- (0001) surface of β-Si3N4 with NH2 and NH coverages of 6.0 and 6.0 nm⁻², surface N atom (bonded to 2 H and Si, and to Hf of the adsorbate; donating an H bond to Cl, donating an H bond to N; level with the adsorbate-free surface's top heavy atom; one of 3 alike) beside the adsorbed product of the step N-HfCl3* + NH3 → N-HfCl2(NH2)* + HCl (earlier: HfCl4 binds at N-H and loses Cl as HCl), θ = 0.67 nm⁻²: r²SCAN+rVV10 (remark: the product may have lower forms) shortest bond length N-H 1.01 Å, longest bond length N-H 1.02 Å, bond length N-Si 1.75 Å, bond length N-Hf (to the adsorbate) 2.55 Å, hydrogen-bond length from H to its acceptor (donated to Cl) 2.30 Å, hydrogen-bond length from H to its acceptor (donated to N) 2.26 Å
- α-cristobalite-type SiO2(101) with a surface NH2 concentration of 4.9 × 10¹⁸ m⁻², surface N atom (bonded to 2 H and Si, and to Hf of the adsorbate; donating an H bond to N; 0.4 Å below the adsorbate-free surface's top heavy atom) beside the adsorbed product of the step N-H* + Hf(NEtMe)4 → N-Hf(NEtMe)3* + HNEtMe, θ = 0.61 nm⁻²: r²SCAN+rVV10 (remark: one of several forms of this termination; the surface is metastable, as it has a lower form; the product may have lower forms) shortest bond length N-H 1.02 Å, longest bond length N-H 1.03 Å, bond length N-Si 1.76 Å, bond length N-Hf (to the adsorbate) 2.62 Å, hydrogen-bond length from H to its acceptor (donated to N) 2.37 Å
- AlN(10-10), with one NH2 on each top Al and one H on each top N, surface N atom (bonded to 3 H and Al; donating an H bond to N, donating an H bond to S; 0.1 Å above the adsorbate-free surface's top heavy atom) beside reacted H2S (split into SH (with no bond to the surface) and H (on N)), coverage 1.08 per nm²: r²SCAN+rVV10 (remark: other products may be lower) shortest bond length N-H 1.02 Å, longest bond length N-H 1.06 Å, bond length N-Al 1.92 Å, hydrogen-bond length from H to its acceptor (donated to N) 1.93 Å, hydrogen-bond length from H to its acceptor (donated to S) 2.14 Å